(100)-oriented Cu2 Se3 Si1 surface (Cmc2_1), film 5.7 angstroms in thickness
functional: HSE06 hybrid DFT
theoretical smallest valence-to-conduction band gap at the same k-point: 2.558 eV

Co2 Si3 W1 (P-4m2), point defect Co_Si^{0} (site 2 of 3), 24 atoms per supercell
functional: CAM-B3LYP
remark: doubtful: the moment doesn't fit the electron count, so bands are partly filled on this k-mesh
theoretical electronic gap between occupied and empty levels: 0.000 eV
total magnetic moment per cell: 2.75 Bohr magnetons
largest atomic spin magnetic moment: 2.319 Bohr magnetons

C5 Ti6 (C2/m)
functional: vdW-DF3-opt1
remark: doubtful: it includes the strain energy of another functional's geometry
formation energy per atom: -0.97 eV/atom

Br4 Cs5 H1 (I4/mmm)
functional: mBEEF
direction-averaged hole mass mh (harmonic mean): 2.385 m0

ordered Ga0.75Al0.25As (P3m1)
functional: HSE06 hybrid DFT
theoretical maximum bandgap in the neighbourhood of the Fermi energy: 1.484 eV
theoretical electronic gap between occupied and empty levels: 1.484 eV
observed: Ga0.75Al0.25As (alloy, F-43m): band gap 1.81 eV (film, 300 K, direct, reflectivity)

Cu1 Ta3 (Pm-3n)
functional: r²SCAN-L
near-Fermi-level density of states (DOS, window half-width ≈ 0.4 eV): 1.135 states/eV per atom

ordered Ta0.25Nb0.75Co (Pm)
functional: GGA-PBEsol
near-Fermi-level density of states (DOS, window half-width ≈ 0.4 eV): 0.780 states/eV per atom
enthalpy of mixing ΔH_mix from the Cmcm end members TaCo and NbCo: 0.168 meV per atom

C2 Hf1 Si1 (P6_3mc), point defect Sn_Si (site 2 of 2), on 1 of 12 sublattice sites
functional: SevenNet-l3i5 (machine-learned potential)
ΔE_sub: 1.40 eV